| crystal | space group | theory | remark | isotropic aggregate VS [km s⁻¹] | Debye temperature derived from elastic moduli [K] |
|---|---|---|---|---|---|
| Al6P2As3Sb | P3m1 | GGA-PBEsol | - | 3.309 | 386.1 |
| Ba₂ZnCuP₂ | P6̄m2, hexagonal | GGA-PBEsol | - | 2.672 | 309.7 |
| Sc2Mn2Ni3Rh | Fmmm | SevenNet-0 (machine-learned potential) | doubtful: it relaxed to a cell whose proportions differ from the given one's by over 8% | 2.077 | 286.7 |
| BeNa2I3Br | Cm | GGA-PBEsol | - | 1.115 | 114.4 |
| Cs₄SiGeS₆ | Cm, monoclinic | GGA-PBEsol | - | 1.387 | 144.3 |
| CoIr₃Pt₈ | C2/m, monoclinic | MACE-MPA-0 (machine-learned potential) | - | 2.203 | 299.0 |
| RbRhF₆ | R3̄m, rhombohedral | GGA-PBEsol | - | 1.288 | 169.1 |
| Ta₄V₂N₃ | C2/m, monoclinic | PET-OMat-S (machine-learned potential) | - | 2.900 | 415.6 |
| Ru₄Ni₃PdP₄ | P4̄3m, cubic | BEEF-vdW | - | 3.173 | 443.9 |
| CrMoPd8 | P4/m | GGA-PBEsol | not the ground state | 2.683 | 367.9 |
| BaSrFe₄P₂As₂ | Amm2, orthorhombic | HSE | - | 3.100 | 393.3 |
| CuHg₂BSe₂S₂ | Pmn2₁, orthorhombic | r²SCAN | - | 1.936 | 234.6 |